{"formula": "CdMn2Rh3", "sg": "P4/mmm", "xc": "PET-OMat-S (machine-learned potential)", "formation energy [eV/atom]": -0.2}
{"formula": "WMo2Ni", "sg": "P4/mmm", "xc": "RPA@PBEsol", "remark": "doubtful: it includes the strain energy of another functional's geometry", "formation energy [eV/atom]": 0.2}
{"formula": "TaPt3Se6Te2", "sg": "P3m1", "xc": "r2SCAN+D3(BJ)", "remark": "doubtful: it includes the strain energy of another functional's geometry", "formation energy [eV/atom]": -0.5}
{"formula": "Rh6AgCu", "sg": "C2/m", "xc": "r2SCAN meta-GGA", "remark": "doubtful: it includes the strain energy of another functional's geometry", "formation energy [eV/atom]": 0.1}
{"formula": "ordered Ge0.5Sn0.5S0.5Te0.5", "sg": "I-4m2", "xc": "PET-OMat-S (machine-learned potential)", "formation energy [eV/atom]": -0.2}
{"formula": "TaW3Co8", "sg": "P-4m2", "xc": "r2SCAN meta-GGA", "formation energy [eV/atom]": 0.0}
{"formula": "ordered PbAgBiSe1.5S1.5", "sg": "Pm", "xc": "MACE-MPA-0 (machine-learned potential)", "formation energy [eV/atom]": -0.3}
{"formula": "MoNi3Ag4", "sg": "R3m", "xc": "PET-OMat-S (machine-learned potential)", "formation energy [eV/atom]": 0.3}
{"formula": "BaPbHf2O6", "sg": "Pmm2", "xc": "DFT (PBEsol)", "formation energy [eV/atom]": -3.1}
{"formula": "MgCd2Sc6In3", "sg": "C2/m", "xc": "HSE06 hybrid DFT", "formation energy [eV/atom]": -0.4}
{"formula": "TaAsTe", "sg": "Immm", "xc": "r2SCAN+SOC", "remark": "doubtful: it includes the strain energy of another functional's geometry", "formation energy [eV/atom]": -0.4}
{"formula": "ordered PbS0.75Te0.25", "sg": "Cmmm", "xc": "SCAN", "remark": "doubtful: it includes the strain energy of another functional's geometry", "formation energy [eV/atom]": -0.5}
{"formula": "ZnIrBr6", "sg": "P-3", "xc": "DFT (PBEsol)", "formation energy [eV/atom]": -0.5}
{"formula": "ordered HfSi0.5Ge0.5", "sg": "Pmmm", "xc": "revTPSS", "remark": "doubtful: it includes the strain energy of another functional's geometry", "formation energy [eV/atom]": -0.6}
{"formula": "o-HfO2", "sg": "Pca2_1", "xc": "BLYP", "remark": "doubtful: it includes the strain energy of another functional's geometry", "formation energy [eV/atom]": -3.6, "expt.": "HfO2 (phase not stated): formation enthalpy -271.5 kcal/mol (298 K)"}
{"formula": "Co2Ag3Cu3", "sg": "Amm2", "xc": "r2SCAN meta-GGA", "remark": "doubtful: it includes the strain energy of another functional's geometry", "formation energy [eV/atom]": 0.3}
{"formula": "Mg4Ga2N", "sg": "I41/amd", "xc": "optB88-vdW", "remark": "doubtful: it includes the strain energy of another functional's geometry", "formation energy [eV/atom]": -0.5}
{"formula": "STe2", "sg": "Fmm2", "xc": "rev-vdW-DF2", "formation energy [eV/atom]": 0.1}
{"formula": "VMo5N3", "sg": "P3m1", "xc": "DFT-LDA", "remark": "doubtful: it includes the strain energy of another functional's geometry", "formation energy [eV/atom]": -0.8}
{"formula": "Ba7Sb3N2", "sg": "I4/mmm", "xc": "PET-MAD-S 1.6 (machine-learned potential)", "formation energy [eV/atom]": -1.1}
{"formula": "NaVN2", "sg": "Fd-3m", "xc": "PET-MAD-S 1.6 (machine-learned potential)", "formation energy [eV/atom]": -0.7}
{"formula": "HfAg3", "sg": "P4/nmm", "xc": "MS-B86bl", "remark": "doubtful: it includes the strain energy of another functional's geometry", "formation energy [eV/atom]": 0.0}
{"formula": "Ni5Cu3", "sg": "Cmmm", "xc": "r2SCAN meta-GGA", "formation energy [eV/atom]": 0.1}
{"formula": "CoNiRu6", "sg": "Cmmm", "xc": "r2SCAN meta-GGA", "remark": "doubtful", "formation energy [eV/atom]": 0.4}